Computed values

Formula; Space group; System; Functional; Remark; Result
Cl-atom loss on electron ionization of gaseous SeOCl (products: SeO⁺ + Cl + 2 e⁻); -; -; r2SCAN-D4//ωB97X-D3(BJ); not checked against measurements; thermochemical threshold energy at 0 K 12.58 eV
AlN(10-10), with one F on each top Al and one H on each top N, after replacing 2.2 N per nm² by 3 F each; -; removal of one surface atom as AlF3(g), 0.93 nm² cell; HSE06//r2SCAN+rVV10; "not checked against measurements; a rebuilt layer, which a real surface needn't reach; an upper bound"; removal energy (at the easiest site found, with any ligands taken from the surface) 1.81 eV
W self-diffusion along the Σ3 (110) twist grain boundary in bcc W; -; -; PBEsol; the same calculation in r2SCAN missed its lab check; "formation energy of the W vacancy 3.06 eV; formation energy of the W self-interstitial 8.66 eV"
monoclinic ZrO2; -; Cl_O–O_i pair, charge +1, on the O site with 3 Zr at 2.05 to 2.16 Å; r2SCAN; -; "Bader charge of O (one atom 1.4 Å from the defect's centre) -0.71 e; Bader charge of Zr (one atom 2.0 Å from the defect's centre) 2.63 e; Bader charge of Zr (one atom 2.3 Å from the defect's centre) 2.61 e; Bader charge of O (one atom 2.3 Å from the defect's centre) -1.35 e; Bader charge of O (one atom 2.6 Å from the defect's centre) -0.72 e; Bader charge of Zr (one atom 2.7 Å from the defect's centre) 2.60 e"
beta-Si3N4; -; P_Si–H_i pair, charge -1, spin 1/2, about C1 symmetry, nucleus: N with 2 Si at 1.65 to 1.66 Å, 2.51 Å from the atom with the most spin; HSE06; this charge is never the stable one; "principal ¹⁴N hyperfine value (smallest in size) 25.2 MHz; principal ¹⁴N hyperfine value (middle in size) 25.3 MHz; principal ¹⁴N hyperfine value (largest in size) 38.3 MHz; core-polarization part of the isotropic ¹⁴N hyperfine coupling -3.77 MHz"
ZnS; P63mc, No. 186; 1/3[-1-123](11-22) slip, between atomic planes 1.22 Å apart; HSE06 on r2SCAN geometries; not checked against measurements; unstable stacking fault energy (relaxed only along the normal) 1259 mJ/m²
amorphous In-Ga-Zn oxide (In:Ga:Zn = 2:3:1); -; "Ga atom (bonded to 4 O; 2.81 Å from the defect) at an O vacancy holding one H (charge -1; as H on metal; the missing O was bonded to 1 In and 2 Ga; nearest metals Ga at 1.8 Å, Ga at 1.8 Å, In at 2.1 Å, Ga at 3.6 Å and Ga at 3.6 Å)"; r2SCAN; "not checked against measurements; a learned potential made the glass; it may ionize in a larger cell; metals trap two of the electrons, and in HSE06 such forms are almost never as stable as charge +1; without the cell's charged background, about 0.2 eV higher per unit of positive charge; with the core hole its sign may differ"; "initial-state Ga 1s binding-energy shift (relative to its element's mean in the defect-free film) -0.16 eV; initial-state Ga 1s binding-energy shift (relative to the same atom without the defect) 0.04 eV"
*SiCl3I → *SiCl2I + *Cl on C54-TiSi2(111) (Si-terminated); -; -; RPBE//rev-vdW-DF2; the reactant is unbound in this method, so this means little; activation barrier from the adsorbed reactant 0.80 eV
antipolar orthorhombic (Pbca) ZrO2 with Ge on 6.25% of the cation sites; -; clamped to the polar phase's (001) plane at -3% biaxial strain, in its own lowest orientation, one quasi-random Zr30Ge2O64 cell; r2SCAN+rVV10; -; "effective coordination number of Ge 5.7; mean bond length of Ge 1.945 Å; effective coordination number of Zr 6.7; mean bond length of Zr 2.142 Å; effective coordination number of O 3.3; mean bond length of O 2.122 Å"
adsorbate-free Mo(110) surface; -; ordered monolayer of the alkyne C8H6 (R-C≡CH → RCC* + ½ H2, R = phenyl), 3.58 molecules per nm², 1 per cell; rev-vdW-DF2; not checked against measurements; "reaction energy per molecule (from the uncoated surface and the gas, negative if favourable) -3.76 eV; reaction energy per area (from the uncoated surface and the gas, negative if favourable) -13.5 eV/nm²; work function of the uncoated surface 4.86 eV"
gaseous SiF3(SMe); -; name: trifluoro(methanethiolato)silane; ωB97X-D3(BJ); -; "Hirshfeld charge on the Si atom 0.54 e; Hirshfeld charge on each F atom -0.18 e; Hirshfeld charge on the methanethiolato ligand 0.01 e"
an isolated pair of neutral Be and S atoms; -; lowest electronic state found, relative to the separate atoms; scalar-relativistic PBE0; not checked against measurements; "interaction energy (0.7 Å apart) 73.90 eV; interaction energy (0.8 Å apart) 49.20 eV; interaction energy (0.9 Å apart) 33.05 eV; interaction energy (1 Å apart) 21.11 eV; interaction energy (1.1 Å apart) 12.18 eV; interaction energy (1.2 Å apart) 5.889 eV"
face-centered cubic Cu(111) with randomly deposited, annealed H at an areal density of 7.9 atoms/nm²; -; mean of 2 samples, 89 Å² surface cell; PBEsol + Boltzmann transport; the same calculation in r2SCAN missed its lab check; "diffuseness 1 - p of electron scattering (share of drift momentum lost, 0 if specular) 0.908; added resistivity times thickness per surface of a thick film 10.49 μΩ cm nm"
SiClI2* dissociation to SiI2* + Cl* on Si-terminated PtSi(011) (cell axes ordered b < a < c); -; -; RPBE//rev-vdW-DF2; "a bond is so stretched that an adsorbate may be little more than its pieces; an earlier saddle may be higher; further bonds break past the saddle"; activation barrier from the adsorbed reactant 0.09 eV
H/Si(100)-(2×1) (1 ML, one H per dimer atom); -; "Al atom (in AlCl2; bonded to 2 Cl, and to Si of the surface) of the adsorbed product of the step Si-H* + AlCl3 → Si-AlCl2* + HCl, coverage 0.85 per nm²"; r2SCAN ΔSCF on r2SCAN+rVV10 geometries; "not checked against measurements; the product may have lower forms"; "core-level Al 2p3/2 binding-energy shift (relative to Al bonded to 3 Cl in gaseous AlCl3) -3.26 eV; initial-state part of the Al 2p3/2 shift (relative to Al bonded to 3 Cl in gaseous AlCl3) -0.94 eV; final-state (screening) part of the Al 2p3/2 shift (relative to Al bonded to 3 Cl in gaseous AlCl3) -2.32 eV"
atomic carbon overlayer on the iridium (111) surface; -; 1.03 nm² cell; RPBE//rev-vdW-DF2; -; "mean formation energy per adsorbate (1.0 per nm², against CH4(g) and H2(g)) 1.74 eV; mean formation energy per adsorbate (3.9 per nm², against CH4(g) and H2(g)) 1.87 eV; mean formation energy per adsorbate (5.8 per nm², against CH4(g) and H2(g)) 2.10 eV; mean formation energy per adsorbate (6.8 per nm², against CH4(g) and H2(g)) 2.21 eV; mean formation energy per adsorbate (7.8 per nm², against CH4(g) and H2(g)) 2.35 eV; mean formation energy per adsorbate (9.7 per nm², against CH4(g) and H2(g)) 2.62 eV"
GaN (wurtzite), Y content 16.7% of cation sites; -; (0001) film at -1% biaxial strain, one quasi-random Ga40Y8N48 cell, uniform polarization reversal through the layered hexagonal structure; PBEsol; not checked against measurements; "switching barrier 463.8 meV per formula unit; energy of the reversed state relative to the start, with the dopants left in place 3.2 meV per formula unit"
gas-phase reaction GaH2(hmds) → GaH + SiMe3(NHSiMe3); -; hmds: bis(trimethylsilyl)amido; transition-state theory on ωB97M-V//PBE0-D3(BJ); not checked against measurements; "log10 of the high-pressure rate constant in s⁻¹ (200 °C) -13.9; log10 of the high-pressure rate constant in s⁻¹ (300 °C) -9.1; log10 of the high-pressure rate constant in s⁻¹ (400 °C) -5.8"
SiClI2* dissociation to SiClI* + I* over Si-terminated TiSi(210) (lattice constants b < c < a); -; -; harmonic transition-state theory on r2SCAN+rVV10//rev-vdW-DF2; "the same calculation in rev-vdW-DF2 missed its lab check on barriers; no saddle, as the path falls straight to the products"; "log10 of the forward rate constant in s⁻¹ (200 °C) 12.3; log10 of the forward rate constant in s⁻¹ (300 °C) 12.4; log10 of the forward rate constant in s⁻¹ (400 °C) 12.5; log10 of the backward rate constant in s⁻¹ (300 °C, per site at unit coverages) 11.5"
gaseous dicarbonyl(cyclopentadienyl)(ethyl)ruthenium (RuCpEt(CO)2); -; C atom (bonded to 2 H, C and Ru), isolated molecule; r2SCAN on r2SCAN+rVV10 geometries; -; "Bader charge of C (ground state) -0.14 e; Bader charge of C (with the core hole, counting its charge) -1.06 e"
clean monoclinic HfO2(001); -; ordered monolayer of the sulfonic acid C8H18O3S (R-SO3H → RSO3* + H*, R = octyl, H* on a surface anion), 3.79 molecules per nm², 1 per cell; rev-vdW-DF2; "this kind of calculation missed its lab check; such changes were mostly too negative"; change in work function on coating (the step in the vacuum level, with no band bending) -1.28 eV
Mo(PF3) adsorbed on Si-terminated Mo3Si(110); -; -; optB88-vdW//rev-vdW-DF2; the same calculation in rev-vdW-DF2 missed its lab check; formation energy (against Mo(s), HF(g), PH3(g) and H2(g)) -1.77 eV
coherent epitaxial Re film on Al(100); -; -; rev-vdW-DF2; the same calculation in r2SCAN+rVV10 missed its lab check on wetting; "energy per atom to add monolayer 1 from the unstrained bulk metal (negative if it wets) 1.66 eV; energy per atom to add monolayer 2 from the unstrained bulk metal -0.43 eV; energy per atom to add monolayer 3 from the unstrained bulk metal 0.32 eV; change in surface energy from the first monolayer, against the bulk metal 3.25 J/m²; binding energy per atom of the first monolayer against free atoms (positive if bound) 6.42 eV; energy per atom to bury the first monolayer under the substrate's top layer -1.36 eV"
third transition state in the aqueous cleavage of the Si-N bond of Si(OH)3-N(SiH3)2 (a cluster model of silicon nitride) by HF2⁻ with NH4⁺; -; "3 further explicit waters, etchant at 1 mol/L, its parts already together, associative path; at this point: Si-N breaks"; ωB97M-V/SMD//B3LYP-D4; -; "Si-N Wiberg bond order (bond to the leaving group) 0.24; intrinsic atomic orbital charge on the central Si 1.91 e; intrinsic atomic orbital charge on the leaving N -1.13 e"
gaseous Ni(PF3)4; -; name: tetrakis(trifluorophosphine)nickel; binary-encounter-Bethe (BEB) theory on Hartree-Fock orbitals with an ωB97M-V threshold; "not checked against measurements; its ionization threshold is unsure; Hartree-Fock's electronic state may differ from DFT's"; "peak total electron-impact ionization cross section 22.1 Å²; electron energy at the peak of the ionization cross section 124 eV"
gas-phase reaction SiI(CH3)3 → Si(CH3)3 + I; -; -; a collision-limit estimate on ωB97M(2)//PBE0-D3(BJ) with Lindemann falloff; not checked against measurements; log10 of an upper bound on the rate constant in s⁻¹ (300 °C, in 100 Pa of N2) -14.6
C vacancy with 3 N in place of 3 Si beside it near the interface of SiO2 on the polar faces of 4H-SiC; -; 3.8 Å into the 4H-SiC from interface 1, the Si face, (0001), of 4H-SiC against SiO2; HSE06; one site in one model; "net spin moment (charge state 0) 1 μB; largest Hirshfeld spin of one atom, on Si (charge state 0) 0.44 μB"
*CH3NH → *CH3N + *H on NiSi2(111) (Si-terminated); -; -; harmonic transition-state theory on r2SCAN+rVV10//rev-vdW-DF2; the same calculation in rev-vdW-DF2 missed its lab check on barriers; "log10 of the forward rate constant in s⁻¹ (200 °C) -5.1; log10 of the forward rate constant in s⁻¹ (300 °C) -2.1; log10 of the forward rate constant in s⁻¹ (400 °C) 0.1; log10 of the backward rate constant in s⁻¹ (300 °C, per site at unit coverages) 7.9"
free-standing α-Ga2O3(01-12) slab (corundum, R-3c) with 14 cation layers; -; indexed on a 5.0 × 5.0 × 13.4 Å cell, bare; r2SCAN+rVV10; not checked against measurements; mean bond length in cation layer 7 (counted from the surface, mean of both faces) 1.983 Å
gas-phase dissociative ionization e⁻ + PHEt → PEt⁺ + H + 2 e⁻; -; -; PBE0-D3(BJ)//ωB97X-D3(BJ); not checked against measurements; thermochemical threshold energy at 0 K 11.18 eV
tetragonal P42/nmc HfO2 co-doped with Sc on 12.5% of cation sites and F on 6.25% of anion sites; -; stress-free, one quasi-random Hf28Sc4O60F4 cell; PBEsol; "the same calculation in r2SCAN+rVV10 missed its lab check; the tetragonal cell is distorted, and is tetragonal only on average"; "mean static permittivity (at fixed strain) 26.9; lowest principal static permittivity (at fixed strain) 20.1; middle principal static permittivity (at fixed strain) 28.6; highest principal static permittivity (at fixed strain) 32.0"
amorphous In-Ga-Zn oxide (In:Ga:Zn = 3:2:1); -; O atom (bonded to 3 In and 1 Zn at 2.07 to 2.25 Å), defect-free, quenched sample 2; LAK on r2SCAN geometries; "such values missed their lab check; a learned potential made the glass"; quadrupole coupling C_Q of ¹⁷O -2.28 MHz